C14H18N12NiO8 [P-1]
functional: r2SCAN+rVV10
elastic tensor component C44: 11.7 GPa
elastic tensor component C55: 5.8 GPa
elastic tensor component C66: 14.1 GPa
elastic tensor component C14: -1.5 GPa
elastic tensor component C15: -1.2 GPa
elastic tensor component C16: -7.3 GPa

YSc5Cu6 [Immm]
functional: r2SCAN
elastic tensor component C44: 39.7 GPa
elastic tensor component C55: 36.8 GPa
elastic tensor component C66: 42.5 GPa